DFT results

* zinc-blende ZnTe, +3% uniaxial deformation along [111], cell otherwise fixed: HSE06@PBE calculated E_g (direct) 1.961 eV [measured: unstrained ZnTe (F-43m): band gap = 2.26 eV (bulk)]